{"formula": "NH3-assisted hydrolysis of the Si–Si bond in the silicon cluster model Si(SiH3)2(OH)-SiH3 in aqueous solution", "case": "plus 3 explicit H2O, etchant conc. 1 M, proceeding associatively", "xc": "r2SCAN-D4/SMD//B3LYP-D4", "remark": "this method missed its lab check", "relative Gibbs energy of the pre-reactive complex (25 °C, separated reactants as zero) [kJ/mol]": 4.3, "ΔG at 25 °C from the separated reactants to the first transition state (Si–O bond formation with hydrogen transfer) [kJ/mol]": 57.3, "relative Gibbs energy of intermediate 1 (adduct, 25 °C, separated reactants = 0) [kJ/mol]": 47.0, "ΔG(IM2) relative to isolated reactants (bond cleaved, new group on central atom, T = 25 °C) [kJ/mol]": 34.2, "Gibbs free energy of TS3 (H transfer) relative to the separated reactants at 25 °C [kJ/mol]": 26.4, "Gibbs energy ΔG of the post-reactive complex relative to the reactants at infinite separation (25 °C) [kJ/mol]": -71.1}
{"formula": "molybdenum adatom on Mo(110) with preadsorbed carbon at an areal density of 8.9 C atoms/nm²", "case": "surface cell area 1.12 nm²", "xc": "rev-vdW-DF2", "remark": "this method missed its lab check on clean surfaces; the surface itself rearranges; the layer rearranges into a lower form than its reference; may include a further rebuilding of the surface", "ΔE_form vs. Mo(s) [eV]": -0.09, "shift in adsorption energy vs. the clean surface (positive if weaker) [eV]": -1.20}
{"formula": "alpha-quartz SiO2", "sg": "P3221", "case": "Ga on Si's site next to P on Si's site, charge -1, spin 1/2, about C1 symmetry, nucleus: Ga with 4 O at 1.79 to 1.83 Å, part of the defect, 3.14 Å from the atom with the most spin", "xc": "HSE06", "remark": "this charge is never the stable one", "C_Q(⁶⁹Ga) [MHz]": 12.2, "η_EFG": 0.65, "site spin magnetisation (Voronoi-cell integration) [electrons]": 0.000}
{"formula": "appearance of H⁺ from gaseous WH2Cl under electron impact (co-products: WHCl + 2 e⁻)", "xc": "CCSD(T)//ωB97X-D3(BJ)", "remark": "not checked against measurements", "thermodynamic threshold energy at 0 K [eV]": 16.53}
{"formula": "Nb", "sg": "Im-3m", "case": "free-standing 0.66 nm thick (100) film, 4 atomic layers", "xc": "r2SCAN", "remark": "magnetic here, unlike the bulk, perhaps spuriously; functionals differ widely on its moments", "largest atomic moment, m_max [μ_B]": 0.64, "min. on-site moment μ_min (negative if antiparallel to μ_max) [μ_B]": -0.05, "net total of the atom-resolved magnetic moments (4-atom cell) [μ_B]": 1.18}
{"formula": "gaseous Nb(NMe2)", "case": "name: (dimethylamido)niobium", "xc": "ωB97M-V//ωB97X-D3(BJ)", "Nb 5s character of the orbital vacated on vertical ionization [%]": 74, "Nb 4d character of the orbital vacated on vertical ionization [%]": 21, "weight of the vertical-ionisation hole orbital outside the span of the occupied free-atom shells [%]": 4, "rms radius of the orbital vacated by ionization without geometry relaxation [Å]": 2.0}
{"formula": "polar orthorhombic (Pca21) Hf0.5Zr0.5O2 with In on 3.12% of the cation sites and Ta on 3.12% of the cation sites", "case": "stress-free, one quasi-random Hf15Zr15InTaO64 cell, lowest unconstrained path found for polarization reversal in 32 formula units", "xc": "PBEsol", "remark": "not checked against measurements", "activation barrier for ferroelectric switching [meV per formula unit]": 53.5}
{"formula": "monoclinic B4C", "sg": "Cm", "case": "interstitial Ni", "xc": "HSE06", "remark": "a lower state may be missing; this method missed its lab check on levels", "emission bandwidth at 300 K for electron capture by a center of charge +1 [eV]": 0.34}
{"formula": "ZrO2(-111) (monoclinic, hydroxylated, bridging OH at 4.5 nm⁻²)", "case": "C atom (bonded to 3 H and N; one of 2 alike) of intact adsorbed SiMe3(NMe2), adsorbed at an areal density of 0.75/nm²", "xc": "r2SCAN ΔSCF on r2SCAN+rVV10 geometries", "remark": "its lab check passed, but had no case like this; a bond of the surface opens", "binding energy E_b of the carbon 1s level with respect to the vacuum level of the surface without adsorbates (calibrated to one measured line) [eV]": 290.05}
{"formula": "dissociation of adsorbed SiH3SiH into adsorbed SiH3 and SiH on the Si-terminated (112) surface of tetragonal MoSi2", "xc": "harmonic transition-state theory on r2SCAN+rVV10//rev-vdW-DF2", "remark": "the same calculation in rev-vdW-DF2 missed its lab check on barriers; the surface itself rearranges", "lg(k_rev/s⁻¹) at 300 °C, site-normalised, unit coverages": 3.1}
{"formula": "H2O2(ads) → OOH(ads) + H(ads) on the Rh(111) surface", "xc": "RPBE//rev-vdW-DF2", "remark": "only an estimate, as no saddle converged; further bonds break past the saddle", "activation energy from the adsorbed reactant [eV]": 0.68, "energy of the activated complex relative to the reactant in the gas phase [eV]": 0.60}
{"formula": "ScF3(100) at its sixfold site", "case": "reaction Sc* + F* + SiCl4(g) → ScCl* + SiFCl3(g) at a top Sc atom (originally bonded to 6 F), 1.62 nm² cell", "xc": "r2SCAN+rVV10", "remark": "not checked against measurements", "reaction energy of the ligand's uptake [eV]": -0.50}
{"formula": "gas-phase dissociative electron attachment e⁻ + GeH2Et → GeHEt + H⁻", "xc": "PBE0-D3(BJ)//ωB97X-D3(BJ)", "remark": "not checked against measurements", "thermodynamic threshold energy at 0 K [eV]": 1.81}
{"formula": "InAs (space group F-43m) doped with 2.8×10²⁰ cm⁻³ Be occupying 1.56% of the In sublattice", "case": "periodically repeated neutral impurity, at the pure host's r2SCAN+rVV10 lattice constants, SOC not included", "xc": "r2SCAN", "remark": "not checked against measurements", "Fermi velocity relative to that of the undoped band, corrected for supercell zone folding": 0.98, "unfolded-band spectral weight at k_F [%]": 99, "Be-projected weight of the band at E_F [%]": 0.2, "contribution of the replaced host atom to the band at the Fermi surface before doping [%]": 0.4}
{"formula": "tetragonal (P42/nmc) Hf0.5Zr0.5O2 with Al on 12.5% of the cation sites, Ge on 6.25% of the cation sites and compensating vacancies on 3.12% of the O sites", "case": "stress-free, one quasi-random Hf13Zr13Al4Ge2O62 cell", "xc": "r2SCAN", "remark": "the same calculation in r2SCAN+rVV10 missed its lab check; the tetragonal cell is distorted, and is tetragonal only on average", "mean static relative permittivity at constant strain": 25.4, "ε_min^S (static, smallest principal value)": 19.8, "intermediate principal value of the clamped static dielectric tensor": 25.0, "largest eigenvalue of the static dielectric tensor at fixed strain": 31.4}
{"formula": "gaseous SOF4⁺", "case": "doublet, cation of: thionyl tetrafluoride", "xc": "ωB97X-D3(BJ)", "maximum F-S-O angle [deg]": 125}
{"formula": "amorphous oxide with a metal composition of In:Ga:Zn = 5:1:3", "case": "Zn atom (neighbours O at 1.92, 1.93 and 1.94 Å; nearest metal Zn at 2.89 Å; 2.0 Å from the defect) at an O vacancy (charge +1; the missing O was bonded to 2 In and 2 Zn; nearest metals Zn at 2.0 Å, Zn at 2.0 Å, In at 2.5 Å, In at 2.7 Å and Zn at 2.8 Å)", "xc": "LAK on r2SCAN geometries", "remark": "a learned potential made the glass; it may ionize in a larger cell; this form is never the stable one in HSE06", "N_s↑ − N_s↓ in the atom's PAW sphere [electrons]": 0.017, "p component of the local spin magnetization in the PAW sphere [electrons]": 0.025, "d component of the site-projected spin magnetisation (PAW sphere) [electrons]": 0.015}
{"formula": "bare W(110) surface", "case": "C atom (bonded to H and 2 C, and to 2 W of the surface; C-C 1.48 to 1.52 Å, C-surface W 2.29 to 2.49 Å) of intact adsorbed RuCp2, adsorbed at an areal density of 0.88/nm²", "xc": "r2SCAN ΔSCF on r2SCAN+rVV10 geometries", "remark": "not checked against measurements; partly dissociated, with a bond stretched by over 18%", "vacuum-referenced C 1s binding-energy shift (work function of the adsorbate-free surface added) vs. C bonded to H, 2 C and Ru in gas-phase bis(cyclopentadienyl)ruthenium [eV]": -0.30, "initial-state part of the C 1s shift (relative to C bonded to H, 2 C and Ru in gaseous RuCp2, after adding the adsorbate-free surface's work function) [eV]": 2.43, "final-state (screening) part of the C 1s shift (relative to C bonded to H, 2 C and Ru in gaseous RuCp2, after adding the adsorbate-free surface's work function) [eV]": -2.73}
{"formula": "the gas-phase dissociation RuH2(CO)⁺ (rearranged) → RuH2 + CO⁺", "xc": "ωB97M-V//ωB97X-D3(BJ)", "remark": "not checked against measurements; a ground state's spin is unsure", "0 K dissociation energy [eV]": 8.46}
{"formula": "the reaction RuOF* → RuF* + O* on Ru(0001) precovered with 3.9 O per nm²", "case": "1.02 nm² cell", "xc": "harmonic transition-state theory on rev-vdW-DF2", "remark": "this method missed its lab check on clean surfaces' barriers", "log₁₀ of the forward rate constant k_f (s⁻¹) at 200 °C": 9.6, "log₁₀ of the forward rate constant k_f (s⁻¹) at 300 °C": 10.2, "log₁₀ of the forward rate constant k_f (s⁻¹) at 400 °C": 10.6, "lg(k_rev/s⁻¹) at 300 °C, site-normalised, unit coverages": 8.2}
{"formula": "N-adatom 2×2 surface of GaN(0001), covered with H", "case": "reaction Ga(CH3)3(g) + H* → Ga(CH3)2* + CH4(g) (exchange with a surface group; the molecule's C atom bonds to the surface group's H atom, and the rest of the molecule stays on the surface) at a surface N adatom, 1.05 nm² surface cell", "xc": "transition-state theory on ωB97M-V//r2SCAN+rVV10", "remark": "not checked against measurements; a lower path may exist", "log10 of the reaction rate per free site in s⁻¹ from the gas at 1 Torr and 700 °C": -2.9, "log10 of the reaction rate per free site in s⁻¹ from the gas at 1 Torr and 900 °C": -2.2, "log10 of the reaction rate per free site in s⁻¹ from the gas at 1 Torr and 1100 °C": -1.7}
{"formula": "clean copper (111) surface", "case": "ordered monolayer of the phosphonic acid C6H7O3P (R-PO(OH)2 → RPO3* + H2, R = phenyl), coverage 3.64 molecules nm⁻², 1 per surface cell", "xc": "optB88-vdW on rev-vdW-DF2 geometries", "remark": "not checked against measurements; noisy by about 0.05 eV", "φ (uncoated substrate) [eV]": 5.08}
{"formula": "vacuum-separated Hf0.5Zr0.5O2 (101) slab containing 6 cation planes and constructed from the tetragonal structure (space group P42/nmc)", "case": "indexed on a 3.6 × 3.6 × 5.2 Å cell, Hf and Zr in alternate planes, bare, doped with 2 Y for Hf and 1 O vacancy per 45 Å² cell, dopants in the middle layers", "xc": "one-shot HSE06 on r2SCAN+rVV10 orbitals and geometries", "remark": "not checked against measurements; the doped film is only metastable", "dopant solution energy (bixbyite Y2O3 consumed, monoclinic HfO2 formed) [eV per Y]": -0.228}
{"formula": "loss of F⁻ from NbF2Cl3 on gas-phase electron attachment to leave neutral NbFCl3", "xc": "ωB97M-V//ωB97X-D3(BJ)", "remark": "not checked against measurements", "thermodynamic threshold energy at 0 K [eV]": 1.31}